{"formula": "Se", "sg": "R-3", "xc": "DD-r2SCANH with spin-orbit coupling", "minimum direct energy gap less the fundamental gap with the dielectric-dependent hybrid DD-r²SCANH [eV]": 0.22}